Computed values

When Mg3S2Te in P-3m1 is calculated with r²SCAN, the volume is 20.3 Å³/atom.